According to LAK ΔSCF on r2SCAN geometries, an In atom (neighbours O at 2.05, 2.05, 2.06, 2.21 and 2.30 Å; nearest metal Zn at 3.12 Å; 2.61 Å from the defect) at interstitial H (charge +1; as a hydroxyl; nearest metals In at 2.6 Å, In at 2.7 Å, In at 2.7 Å, Zn at 2.7 Å and Zn at 3.6 Å) in low-density a-InGaZnO4 model with ρ = 5.24 g·cm⁻³ (remark: not checked against measurements; a learned potential made the glass; without the cell's charged background, about 0.2 eV higher per unit of positive charge) has a ΔBE(In 3d) relative to the In mean in the defect-free film of 0.05 eV.